First-principles data

DFT (PBE) predicts that ordered Ba₀.₅Sr₀.₂₅Ca₀.₂₅TiO₃ [No. 44] (remark: doubtful: it includes the strain energy of another functional's geometry) has an excess enthalpy over a mechanical mixture of Cm BaSrTi₂O₆ and Cm BaCaTi₂O₆ of 0.693 meV atom⁻¹.